Calculated properties

Compound; System; Theory; Remark; ECN_av(Ta); Average nearest-neighbor bond length of Ta [Å]; Mean Ta Bader charge [e]; Mean number of cations bound to N; Average nearest-neighbor bond length of N [Å]; Mean N Bader charge [e]
a free-standing (001) film of 6 cation layers cut from monoclinic (P21/c) HfO2; 2×1 cell, bare, doped with 1 Ta for Hf and 1 N for O per 53 Å² cell, dopants in the middle layers; r²SCAN+rVV10; not checked against measurements; 6.0; 2.044; 2.87; 4; 2.160; -1.63